In the lab, SrC2 (I4/mmm) shows a = 4.11, c = 6.68 Å (tetragonal) and a density of 3.19 g/cm³ (pycnometry). Within DFT (r2SCAN), tetragonal SrC2 (I4/mmm) is found to have a lattice parameter along the a axis of 4.104 Å, a c lattice constant of 6.812 Å, a ρ of 3.231 g cm⁻³, an average nearest-neighbour interatomic distance of 1.763 Å and a minimum distance between any two atoms of 1.255 Å.
triclinic AlIn5N2As3Sb (P1) was studied in PET-MAD-S 1.6 (machine-learned potential), where its polycrystalline shear modulus in the Voigt-Reuss-Hill approximation equals 31.04 GPa, its VRH Young's modulus equals 81.24 GPa, its max. Γ phonon freq. (computed cell) equals 655.2 cm^-1, its VRH Poisson's ratio equals 0.309, its vL (polycrystal) equals 4.400 km s⁻¹ and its vt (polycrystal) equals 2.314 km s⁻¹.
Within DFT (PBE), a neutral C vacancy (next to 5 Hf and 1 Ti) in Hf3TiC2N2 (P4mm) (32-atom cell, from the pure elements) is found to have a defect formation energy of 1.8 eV.
A free-standing 2D crystal of tetragonal MgSn3O4 (I4mm) (1 ML) was studied in HSE06@PBE, where its calculated band-gap energy equals 3.5 eV.